Compound, System, Theory, Remark, q_ads (Bader) [e], Change in work function due to adsorption [eV], Highest unscaled harmonic adsorbate frequency ω_max [cm-1]
Rh(C2H4)2Cp adsorbed on Rh(211) precovered with 1.7 (Cp) per nm², cell cross-section 1.78 nm^2, rev-vdW-DF2, the search may have missed a lower arrangement of the layer, -0.38, -0.25, 3095
HI/Ru(0001) precovered with cod at a density of 1.3 nm⁻², "1.59 nm² cell, cod: 1,5-cyclooctadiene", rev-vdW-DF2, -, -0.03, -0.13, 1305